## trigonal SnAlSrH (P3m1), temperature: 600, doping: 20
DFT (r2SCAN) results
transport effective mass of electrons for n = 10²⁰ cm⁻³ at 600 K: 0.30 m_0
Fermi surface complexity factor at 600 K for an electron concentration of 10²⁰ cm⁻³: 8.1
maximum n-type power factor along the best axis at 600 K (τ = 10 fs): 67.5 μW/(cm K²)
conductivity effective mass at a hole concentration of 10²⁰ cm⁻³ and 600 K: 0.38 m_0
Fermi surface complexity factor at 600 K for a hole concentration of 10²⁰ cm⁻³: 1.6
maximum p-type power factor along the best axis at 600 K (τ = 10 fs): 17.1 μW/(cm K²)

## monoclinic LuI2Br (C2/m)
r2SCAN+rVV10 results
theoretical density: 5.45 g/cm³
energy relative to the most stable decomposition products: 9 meV per atom
E_coh per atom: 3.95 eV per atom

## orthorhombic AuAgSr2 (Amm2), wavelength: 633, thickness: 10
r2SCAN, from the optical spectrum results
free-carrier plasma frequency ωp: 4.26 eV

## tetragonal Be2PdRh (P4/mmm)
DFT (r2SCAN) results
theoretical density: 8.72 g/cm³
E_coh per atom: 4.96 eV per atom
Fermi-level density of states: 0.237 per eV per atom